crystal & symmetry & method & v$_t$ (polycrystal) [km s⁻¹] & Debye temperature Θ$_D$ from the average sound velocity [K] \\
\hline
Al$_4$Co$_6$MoTi & I4/mmm & PET-OMat-S (machine-learned potential) & 3.673 & 531.1 \\